Calculated properties

Crystal	Symmetry	System	Theory	Longest center-to-vertex distance in the Pt coordination polyhedron [Å]	Lattice strain Δd/d_0 of the (001) planes [%]
Pt6Cu8SnPb	P-1	-1% biaxial strain in the (001) plane	DFT (r2SCAN)	2.847	1.130